Q: What does DFT-HSE06 give for bismuth on the zirconium site (Bi_Zr) in HfZrO4 (HZO) [No. 4] (atomically ordered alloy) (remark: this method missed its lab check)?
A: The highest stable charge state is 1 e and the minimum stable charge state is -1 e.

Task: estimate the ωB97M-V//ωB97X-D3(BJ) result for gaseous W(C2H4)(CO)3 (name: tricarbonyl(ethylene)tungsten) (remark: not checked against measurements).
Answer: IP_ad 7.36 eV